First-principles data

With r²SCAN, we obtain for RhIrO<sub>4</sub> [Cmmm] an average volume per atom of 10.5 Å^3/atom.